Calculated properties

VASP (PBEsol, Makov-Payne) run on threefold vacancy in polar HfO2 at Δμ(O) = −3.9 eV finished: first-electron lattice relaxation energy E_rel = 1.01 eV, U value of the defect = 0.431 eV, E_bind = 0.000 eV